{"formula": "La5CuBi3", "sg": "P6_3/mcm", "xc": "r2SCAN", "remark": "the magnetic order is undecided", "magnetic moment [μB per atom]": 0.3}
{"formula": "Lu2Mo4O15", "sg": "P21/c", "xc": "r2SCAN+U", "remark": "the magnetic order is undecided", "magnetic moment [μB per atom]": 0.0}
{"formula": "CuPt5S8", "sg": "F-43m", "xc": "PBEsol", "magnetic moment [μB per atom]": 0.0}
{"formula": "Pd3S8", "sg": "R-3", "xc": "r2SCAN+rVV10", "magnetic moment [μB per atom]": 0.0}
{"formula": "Cu3Au-type PaIr3", "xc": "r2SCAN+rVV10", "magnetic moment [μB per atom]": 0.0}
{"formula": "Cu4GeS4", "sg": "P2_1/c", "xc": "HSE06", "magnetic moment [μB per atom]": 0.0}
{"formula": "TlSrCl3", "sg": "Cmcm", "xc": "r2SCAN+rVV10", "magnetic moment [μB per atom]": 0.0}
{"formula": "Ti3NbIr2", "sg": "Pmmm", "xc": "r2SCAN", "magnetic moment [μB per atom]": 0.0}
{"formula": "Ca7Ge3O2", "sg": "Cmmm", "xc": "r2SCAN", "magnetic moment [μB per atom]": 0.0}
{"formula": "Sc3Os2Tl", "sg": "P4/mmm", "xc": "r2SCAN", "magnetic moment [μB per atom]": 0.0}
{"formula": "potassium metaborate (KBO2)", "sg": "R-3c", "xc": "r2SCAN", "magnetic moment [μB per atom]": 0.0}
{"formula": "Na4Ge2Se5", "sg": "P-1", "xc": "r2SCAN+rVV10", "magnetic moment [μB per atom]": 0.0}
{"formula": "BaSrZrNbO6", "sg": "F-43m", "xc": "PBEsol", "magnetic moment [μB per atom]": 0.0}
{"formula": "Li2PtGe2", "sg": "I4_1/amd", "xc": "r2SCAN", "magnetic moment [μB per atom]": 0.0}
{"formula": "Sr4Zr4O11", "sg": "Pm", "xc": "r2SCAN+rVV10", "magnetic moment [μB per atom]": 0.0}
{"formula": "Ti3GeO8", "sg": "Cmmm", "xc": "r2SCAN", "magnetic moment [μB per atom]": 0.0}